DFT results

LAK on r2SCAN geometries run on amorphous In-Ga-Zn oxide (In:Ga:Zn = 3:2:1), In atom (with a share of the trapped electrons; neighbours O at 2.15, 2.25, 2.37 and 2.55 Å; nearest metal In at 3.16 Å; 2.63 Å from the defect) at interstitial H (charge -1; as a hydroxyl; nearest metals In at 2.6 Å, Ga at 2.6 Å, In at 2.6 Å, In at 2.6 Å and Ga at 2.9 Å) (remark: such values missed their lab check, which had only other elements; a learned potential made the glass; it may ionize in a larger cell; metals trap two of the electrons, and in HSE06 such forms are almost never as stable as charge +1) finished: quadrupole coupling C_Q of ¹¹⁵In = 328 MHz, field-gradient asymmetry η = 0.26
LAK on r2SCAN geometries run on amorphous In-Ga-O with In:Ga = 2:1, In atom (bonded to 5 O; to 6 O without the defect; 2.56 Å from the defect) at an O vacancy holding one H (charge +1; as H on metal; the missing O was bonded to 4 In; nearest metals In at 2.2 Å, In at 2.2 Å, In at 2.5 Å, In at 2.6 Å and Ga at 3.6 Å) (remark: such values missed their lab check, which had only other elements; a learned potential made the glass) finished: quadrupole coupling C_Q of ¹¹⁵In = 323 MHz
r²SCAN run on amorphous In-Zn-O with In:Zn = 2:1, In atom (neighbours O at 2.10, 2.13, 2.16, 2.16, 2.22 and 2.54 Å; nearest metal In at 3.13 Å; 2.95 Å from the defect) at interstitial H (charge +1; as a hydroxyl; nearest metals In at 2.6 Å, Zn at 2.6 Å, In at 2.7 Å, In at 2.7 Å and In at 3.0 Å) (remark: such values missed their lab check, which had only other elements; a learned potential made the glass; includes a lasting rearrangement of the glass) finished: quadrupole coupling C_Q of ¹¹⁵In = 252 MHz, field-gradient asymmetry η = 0.08
LAK on r2SCAN geometries run on amorphous phase of In-Ga-Zn-O with 3:1:1 cation stoichiometry, In atom (bonded to 4 O; to 5 O without the defect; 2.46 Å from the defect) at an O vacancy holding two H (charge +2; as one H on metal and a hydroxyl; the missing O was bonded to 4 In; nearest metals In at 2.1 Å, In at 2.5 Å, In at 2.6 Å, In at 3.1 Å and In at 3.7 Å) (remark: such values missed their lab check, which had only other elements; a learned potential made the glass) finished: quadrupole coupling C_Q of ¹¹⁵In = -276 MHz